Simulation summary

Ca2P2O7 [C2/m, no. 12]; r2SCAN; Psp: 0.0 μC cm⁻²